DFT results

Li2SiWO6 (space group R-3, no. 148), R-3 ordering, 100% unlike pairs | vdW-DF-C09 (remark: doubtful: it includes the strain energy of another functional's geometry) | energy relative to the ordered R3 structure 5.448 meV/atom
As3SeS2Cl3 (space group P1, no. 1), P1 ordering, 33% unlike pairs | HISS (remark: doubtful: it includes the strain energy of another functional's geometry) | energy relative to the ordered R3 structure 31.98 meV/atom